## 3C-silicon carbide, hydrogen–vacancy complex (Hᵢ–V_Si), 3C polytype, charge 0, spin 3/2, about C3v symmetry, nucleus: C with 4 Si at 1.88 to 1.90 Å, 2.91 Å from the atom with the most spin, mean of 3 alike
r²SCAN on HSE06 geometries results
remark: a state with opposed spins is lower; not HSE06's ground state; in a test radical the isotropic part was over 25% off the all-electron value
isotropic ¹³C hyperfine coupling a: 7.05 MHz
axial ¹³C hyperfine coupling b (A∥ = a + 2b): 1.78 MHz